Simulation summary

We ran DFT-r2SCAN on C trapped at a vacancy of P in MoP (P-6m2) (C next to 6 Mo, including the vacancy's formation, C taken from diamond, removed P referred to the pure element) (remark: not checked against measurements) and found that its solution energy E_sol excluding zero-point energy is 2.34 eV. When Y on Si's site in ZrSi2 (Cmcm) (the lowest of the inequivalent sites, rich limits set by the pure elements or spontaneous vacancies, ignoring other compounds) is calculated with RPBE on r²SCAN geometries (remark: not checked against measurements), the dissolution energy of Y from bulk Y (Zr-rich) is 1.14 eV and the dissolution energy of Y from bulk Y (Si-rich) is 1.97 eV. We ran HSE06 on r²SCAN geometries on one Ni interstitial in hydrogenated amorphous silicon carbide, a-SiC:H, at 42% H (q = +1 e, Fermi level in mid-gap, arithmetic mean over the global-minimum sites of the cells) (remark: not checked against measurements; the glass is a bond-switching model; the glass settled further in some cells) and found that its solution energy with a gas-phase Ni atom as reference is -1.32 eV. When an interstitial phosphorus atom in tantalum mononitride (No. 189) (lowest-energy site, P referenced to gas-phase P2) is calculated with r²SCAN+rVV10 on rescaled r²SCAN geometries (remark: not checked against measurements; the small cell strains the interstitial, raising its energy), the solution energy E_sol excluding zero-point energy is 3.71 eV and the zero-point-corrected dissolution energy (zero-point term from r²SCAN) is 3.78 eV. When Pt on Si's site in RuSi (Pm-3m) (rich limits set by the pure elements or spontaneous vacancies, ignoring other compounds) is calculated with optB86b-vdW on r²SCAN geometries (remark: not checked against measurements), the dissolution energy of Pt from bulk Pt (Ru-rich) is 1.59 eV and the dissolution energy of Pt from bulk Pt (Si-rich) is 2.19 eV. We ran optB86b-vdW on r²SCAN geometries on an antimony-on-tantalum substitution in ditantalum nitride (No. 162) (remark: not checked against measurements) and found that its Sb impurity formation energy, referenced to bulk Sb and bulk Ta is 4.34 eV. When a bismuth-on-carbon substitution in zirconium monocarbide (No. 225) is calculated with RPBE on r²SCAN geometries (remark: not checked against measurements), the solution energy of Bi relative to bulk Bi and diamond is 6.72 eV. When a lithium-on-silicon substitution in iridium monosilicide (No. 62) (chemical potentials bounded by the elemental phases or spontaneous vacancy formation, competing compounds not considered) is calculated with PBEsol on r²SCAN geometries (remark: not checked against measurements), the dissolution energy of Li from bulk Li (Ir-rich) is 0.53 eV and the dissolution energy of Li from bulk Li (Si-rich) is 1.99 eV. When an osmium-on-carbon substitution in tantalum monocarbide (No. 225) is calculated with optB86b-vdW on r²SCAN geometries (remark: not checked against measurements), the solution energy of Os relative to bulk Os and diamond is 6.69 eV. We ran RPBE on rescaled r²SCAN geometries on O trapped at a vacancy of W in W2C (P-31m) (O next to 3 W and 1 C, including the vacancy's formation, O taken from H2O with release of H2, removed W referred to the pure element) (remark: not checked against measurements) and found that its solution energy E_sol excluding zero-point energy is 2.50 eV and its zero-point-corrected dissolution energy (zero-point term from r²SCAN) is 2.30 eV. We ran PBEsol on r²SCAN geometries on an osmium-on-silicon substitution in palladium silicide (No. 189) (most stable of the symmetry-inequivalent sites, chemical-potential limits from the pure elements or the onset of spontaneous vacancies, other compounds neglected) (remark: not checked against measurements) and found that its dissolution energy of Os from bulk Os (Pd-rich) is 2.47 eV and its dissolution energy of Os from bulk Os (Si-rich) is 4.77 eV. When one I atom captured by the Ti monovacancy in titanium monocarbide (No. 225) (I coordination: 6 C, incl. E_f(V_Ti) vs. elemental Ti, I source: HI, H2 released) is calculated with r²SCAN+rVV10 on rescaled r²SCAN geometries (remark: not checked against measurements), the solution energy E_sol excluding zero-point energy is 10.15 eV and the zero-point-corrected dissolution energy (zero-point term from r²SCAN) is 10.17 eV. We ran r²SCAN+rVV10 on one HF molecule in a-GeS2 (site of lowest insertion energy in one supercell, nearest atom of the unperturbed glass 2.86 Å from its center, tightest contact H–S 2.09 Å) (remark: not checked against measurements; a learned potential made the glass) and found that its binding energy of the dissolved species in the host (free gas as zero, negative if bound) is -0.49 eV and its ZPE correction to the solution energy is 0.05 eV. When Br trapped at a vacancy of Ni in Ni3Al (Pm-3m) (Br next to 8 Ni and 4 Al, including the vacancy's formation, Br taken from HBr with release of H2, removed Ni referred to the pure element) is calculated with DFT-r2SCAN (remark: not checked against measurements; run without spin, though r2SCAN would give the crystal moments), the solution energy E_sol excluding zero-point energy is 3.41 eV and the solution energy E_sol including zero-point energy is 3.40 eV. We ran DFT-r2SCAN on a nickel-on-aluminum substitution in rhodium aluminide (No. 221) (remark: not checked against measurements) and found that its Ni impurity formation energy, referenced to bulk Ni and bulk Al is 1.84 eV. When interstitial La in amorphous CaMgSi2O6 (q = +3 e, Fermi level in mid-gap, arithmetic mean over the global-minimum sites of the cells) is calculated with PBEsol on r²SCAN geometries (remark: not checked against measurements; a learned potential made the glass), the solution energy referenced to bulk La is -4.09 eV and the solution energy with a gas-phase La atom as reference is -8.84 eV. When a lithium-on-iridium substitution in intermetallic IrAl (No. 221) is calculated with optB86b-vdW on r²SCAN geometries (remark: not checked against measurements; may not be converged with the cell's size), the Li impurity formation energy, referenced to bulk Li and bulk Ir is 0.50 eV. When interstitial K in amorphous Ir45Ta55 (seeded in the largest open-volume sites and relaxed, site-averaged) is calculated with RPBE on r²SCAN geometries (remark: not checked against measurements; a learned potential made the glass), the solution energy referenced to bulk K is 5.09 eV and the E_sol at the saddle point of the easiest hop, referenced to bulk K is 7.27 eV. When a beryllium-on-scandium substitution in intermetallic ScAl (No. 221) (chemical potentials bounded by the elemental phases or spontaneous vacancy formation, competing compounds not considered) is calculated with DFT-r2SCAN (remark: not checked against measurements; may not be converged with the cell's size), the dissolution energy of Be from bulk Be (Sc-rich) is 1.70 eV and the dissolution energy of Be from bulk Be (Al-rich) is 0.71 eV. When an extra Ir atom in amorphous Hf2Si2O5N2 (charge +2, Fermi level at mid-gap, mean over cells' lowest sites) is calculated with HSE06 on r²SCAN geometries (remark: not checked against measurements; a learned potential made the glass), the solution energy with a gas-phase Ir atom as reference is -2.91 eV. We ran r²SCAN+rVV10 on rescaled r²SCAN geometries on one O atom captured by the C monovacancy in tantalum hemicarbide (No. 164) (O coordination: 6 Ta, incl. E_f(V_C) vs. elemental C, O source: H2O, H2 released) (remark: not checked against measurements) and found that its solution energy E_sol excluding zero-point energy is 1.22 eV and its zero-point-corrected dissolution energy (zero-point term from r²SCAN) is 0.99 eV. When a chromium-on-titanium substitution in pentatitanium trisilicide (No. 193) (lowest-energy inequivalent site) is calculated with DFT-r2SCAN (remark: not checked against measurements), the Cr impurity formation energy, referenced to bulk Cr and bulk Ti is 0.74 eV. When interstitial Ir in amorphous Si4O5N2 (charge state 0, averaged over the lowest-energy site in each cell) is calculated with HSE06 on r²SCAN geometries (remark: not checked against measurements; a learned potential made the glass), the solution energy with a gas-phase Ir atom as reference is -4.10 eV. We ran RPBE on r²SCAN geometries on an interstitial rhenium atom in trimolybdenum silicide (No. 223) (remark: not checked against measurements; it pushes an atom of Si off its site) and found that its solution energy of Re relative to bulk Re is 6.72 eV.